Calculated properties

We ran ωB97X-D3(BJ) on gaseous PHMe⁻ (singlet, anion of: hydrido(methyl)phosphorus) and found that its zero-point energy is 1.187 eV, its lowest harmonic wavenumber is 236 cm-1 and its highest harmonic wavenumber is 3074 cm-1.
When gaseous IrCp(CO)(CNMe) (name: carbonyl(cyclopentadienyl)(methyl isocyanide)iridium) is calculated with ωB97X-D3(BJ), the zero-point energy is 3.858 eV.
We ran ωB97X-D3(BJ) on gaseous SF4Br (name: bromotetrafluorosulfur) (remark: a species has a lower, rearranged form; the neutral has a lower form) and found that its zero-point energy is 0.348 eV, its lowest harmonic wavenumber is 217 cm-1 and its highest harmonic wavenumber is 785 cm-1.
When gaseous SiCl(OMe)3 (name: chlorotrimethoxysilane) is calculated with ωB97X-D3(BJ), the zero-point energy is 3.583 eV.
We ran ωB97X-D3(BJ) on gaseous Zr(SMe)4⁻ (doublet, anion of: tetrakis(methanethiolato)zirconium) and found that its zero-point energy is 4.220 eV.
When gaseous BMe2(StBu)⁻ (doublet, anion of: (tert-butanethiolato)dimethylborane) is calculated with ωB97X-D3(BJ) (remark: the ion is at best metastable), the zero-point energy is 5.412 eV.
When gaseous IrCp(CO)(SMe2) (name: carbonyl(cyclopentadienyl)(dimethyl sulfide)iridium) is calculated with ωB97X-D3(BJ), the zero-point energy is 4.694 eV.
We ran ωB97X-D3(BJ) on gaseous ZrCpMe2⁺ (singlet, cation of: (cyclopentadienyl)dimethylzirconium) and found that its zero-point energy is 4.191 eV.